PBEsol predicts that Mg4Zn3O7 (No. 139) (remark: without LO-TO splitting) has a maximum zone-center phonon frequency (no LO-TO splitting) of 635 cm⁻¹.
r²SCAN-L predicts that Ti2TaSi3 (No. 47) has a formation energy from the elements of -0.3 eV atom⁻¹.